Calculations on the reaction Ru(dmbd)(CO)3 → Ru(dmbd)(CO)2* + CO* (Ru(dmbd)(CO)3 = tricarbonyl(2,3-dimethylbutadiene)ruthenium) at a full inhibitor layer of acetic acid (bound by AcOH → C2H3O2* + ½ H2; 7.6 per nm²) on bare Ru(0001) (1.57 nm² cell) with optB88-vdW//r2SCAN+rVV10 (remark: not checked against measurements; a surface atom is drawn up, over an unknown barrier; other bonds change too; the inhibitors move aside, over an unknown barrier; the top may be a constrained point on the way into the layer) yield a transition-state energy (relative to the separated reactants) of 4.57 eV.
Calculations on a surface O atom (bonded to 4 La; 0.7 Å below the adsorbate-free surface's top heavy atom) beside reacted MeOH (split into CH3O (on La) and H (on La and O)) on pristine hexagonal La₂O₃(0001) (adsorbate coverage of 0.83 per nm²) with HSE06 ΔSCF on r2SCAN+rVV10 geometries (remark: its lab check passed, but had no case like this; other products may be lower; a little less sure, as it converged slowly) yield a core-level O 1s binding energy (from the vacuum level of the adsorbate-free surface, calibrated to one measured line) of 533.07 eV.
With DFT-r2SCAN, we obtain for an O atom (bonded to 3 In; 2.88 Å from the defect) at an O vacancy holding one H (charge -1; as H on metal; the missing O was bonded to 3 In; nearest metals In at 2.1 Å, In at 2.1 Å, In at 3.1 Å, In at 3.6 Å and Ga at 3.7 Å) in amorphous multicomponent oxide with In, Ga and Zn cations in a mole ratio of 10:1:1 (remark: such values missed their lab check; a learned potential made the glass; it may ionize in a larger cell; metals trap two of the electrons, and in HSE06 such forms are almost never as stable as charge +1; includes a lasting rearrangement of the glass) a quadrupole coupling C_Q of ¹⁷O of 6.20 MHz and a field-gradient asymmetry η of 0.86.
With LAK on r2SCAN geometries, we obtain for a Ga atom (neighbours O at 1.84, 1.91, 2.07 and 2.15 Å; H at 1.68 Å; nearest metal Zn at 2.94 Å; 1.68 Å from the defect) at an O vacancy holding one H (charge -1; as H on metal; the missing O was bonded to 1 In, 1 Ga and 1 Zn; nearest metals Ga at 1.9 Å, Zn at 1.9 Å, In at 2.2 Å, In at 3.5 Å and Ga at 3.5 Å) in amorphous multicomponent oxide with In, Ga and Zn cations in a mole ratio of 2:1:2 (remark: such values missed their lab check; a learned potential made the glass; it may ionize in a larger cell; metals trap two of the electrons, and in HSE06 such forms are almost never as stable as charge +1) a quadrupole coupling C_Q of ⁷¹Ga of -17.8 MHz and a field-gradient asymmetry η of 0.78.
Calculations on an H atom (neighbours Ga at 1.66 Å (which has 3 O), Zn at 1.96 Å (2 O), Zn at 2.04 Å (4 O); nearest O at 2.66 and 2.67 Å) at an O vacancy holding one H (charge 0; as H on metal; the missing O was bonded to 1 Ga and 2 Zn; nearest metals Zn at 1.9 Å, Ga at 1.9 Å, Zn at 2.2 Å, Ga at 2.8 Å and Zn at 2.9 Å) in amorphous InGaZnO₄ (a-InGaZnO₄) with DFT-r2SCAN (remark: a learned potential made the glass; the structure isn't a minimum in HSE06; this form is never the stable one in HSE06) yield a net s spin on the atom (in its PAW sphere) of 0.014 electrons.
Calculations on Al(CH3CH(CH2)CH3)2(N(CH3)2) adsorbed on Al-terminated γ-TiAl(110) with r2SCAN+rVV10//rev-vdW-DF2 (remark: the same calculation in rev-vdW-DF2 missed its lab check; the slab's lower magnetic state isn't used) yield an adsorption energy (negative if bound) of -1.99 eV and a formation energy (against Al(s), CH4(g), NH3(g) and H2(g)) of 5.64 eV.
With ωB97M-V without VV10//ωB97X-D3(BJ), we obtain for gaseous BiCl (name: bismuth monochloride) (remark: not checked against measurements) a mean static electronic polarizability of 9.13 Å³.
With r2SCAN + dilute-defect thermodynamics, we obtain for interstitial Ti (Tiᵢ) in orthorhombic titanium silicide (TiSi) (space group Pnma) (with one silicon atom dislodged from its original site) (remark: not checked against measurements; it's magnetic in only some functionals) an effective formation energy at low temperature (stoichiometric crystal) of 6.00 eV.
With r2SCAN+rVV10, we obtain for hexagonal wurtzite Al₀.₆₇Sc₀.₃₃N with a cation-site Be fraction of 4.17% and an anion-site O fraction of 4.17% (zero stress, one Al₃₀Sc₁₆Be₂N₄₆O₂ special quasirandom structure (SQS)) a mean Born effective charge of N (perpendicular to c) of -2.74 e, a mean Born effective charge of N (along c) of -2.91 e, a mean Born effective charge of O (perpendicular to c) of -2.26 e and a mean Born effective charge of O (along c) of -2.60 e.
With ωB97X-D3(BJ), we obtain for gaseous Ru(SiH3)Cp(CO)2 a dipole moment of 4.08 D.
With r2SCAN+rVV10, we obtain for dichlorobis(cyclopentadienyl)hafnium adsorbed on H-terminated Si(100)-(2×1), one H per surface dimer atom (1.18 nm² surface unit cell) a change in the cell's dipole moment on adsorption (positive if its positive end points outward) of 0.22 e Å, a zero-point correction to the adsorption energy of 0.01 eV and a harmonic entropy of adsorption (250 °C, 1 bar) of -185 J/(mol K).
Calculations on Si₃Ge (P-4m2) doped with antimony to 3.8×10²⁰ cm⁻³ (3.12% of the germanium sites) (ordered alloy, periodically repeated neutral dopants, lattice constants fixed at the undoped r2SCAN values, no SOC) with LAK on r2SCAN geometries (remark: not checked against measurements) yield a Fermi level above the conduction band edge (undoped host with as many electrons in rigid bands) of 0.268 eV and a density of states at the Fermi level (undoped host with as many electrons in rigid bands) of 3.2e+21 per eV per cm³.
Calculations on the gas-phase dissociative ionization e⁻ + AlH2(SMe) → AlH(SMe)⁺ + H + 2 e⁻ with CCSD(T)//ωB97X-D3(BJ) (remark: not checked against measurements) yield a thermochemical threshold energy at 0 K of 10.49 eV.
With r2SCAN + Boltzmann transport with a constant mean free path, we obtain for NaCl-type LaBi (r2SCAN-relaxed structure) (remark: not checked against measurements; without dispersion, so weakly bound layers or chains may lie too far apart; its Fermi surface is small, so slight doping could change this greatly) a transverse orbital magnetoresistance Δρ/ρ (averaged over three axes, with field times mean free path at 100 T nm) of 7.2 %, a transverse orbital magnetoresistance Δρ/ρ (averaged over three axes, with field times mean free path at 1000 T nm) of 250 %, a longitudinal orbital magnetoresistance Δρ/ρ (averaged over three axes, with field times mean free path at 100 T nm) of 0.68 % and a longitudinal orbital magnetoresistance Δρ/ρ (averaged over three axes, with field times mean free path at 1000 T nm) of 3.1 %.
Calculations on the gas-phase reaction Al(MeCp)I2 → AlHI2 + cyclo[C(CH2)CHCHCHCH] with r2SCAN+rVV10//PBE0-D3(BJ) (remark: the same calculation in ωB97M-V missed its lab check on main-group barriers; the saddle lies below the separated products; a bond opens before this saddle, over an unknown barrier) yield an activation enthalpy at 298 K (one step) of 189.1 kJ/mol.
With DFT-r2SCAN, we obtain for an O vacancy holding one H in amorphous In-Zn oxide (In:Zn = 1:2) (charge +1, with H bonded to Zn at 1.63 Å, Zn at 1.72 Å, and 2.74 Å from the nearest O) (remark: a learned potential made the glass; this method's wavenumbers just missed their lab check) a highest harmonic wavenumber of H of 1493 cm-1 and a Bader charge of H of -0.41 e.